First-principles data

Calculations on ordered Ni3Si0.5Ge0.5 (space group Fm-3m) (1 + 1 superlattice) with MACE-MPA-0 (machine-learned potential) yield a cell volume per atom of 11.1 Å^3/atom. With r2SCAN meta-GGA, we obtain for PbInPt5Cu5 (space group Pmm2) (2 + 2 superlattice) an E_f of -0.10 eV atom⁻¹. Calculations on CoRuSc4 (space group I422) with PET-OMat-S (machine-learned potential) yield a bulk modulus K of 86 GPa. With r2SCAN meta-GGA, we obtain for GaAlAu2Ba (space group P21/m) (2 + 2 superlattice) a density ρ of 9.139 g/cc, a mean nearest-neighbour distance of 2.785 Å, a unit-cell parameter a of 9.291 Å, a b of 4.635 Å, a lattice parameter c of 10.60 Å and a β (conventional cell) of 90.09 deg.